DFT results

crystal, symmetry, functional, permittivity at 633 nm (ε1), permittivity at 633 nm (ε2)
Ge4Pt3TiY2, "P-4m2, tetragonal", r²SCAN, 1.4, 18
TaRuRhPt, Pmmm, r²SCAN, 22, 44
CoFe4PtSi2, "P-4m2, tetragonal", r²SCAN, -4.5, 22
Ca2P3Pd4, "I-4m2, tetragonal", r²SCAN, -0.89, 15
Ge2RhTi3, "Immm, orthorhombic", r²SCAN, -1.2, 23
Ba3Mg4Zn4, Immm, r²SCAN, -12, 21
half-Heusler NbCoSb, F-43m, r²SCAN, 32, 10
AlCaGa2Pt4, "R-3m, rhombohedral", r²SCAN, -7.2, 15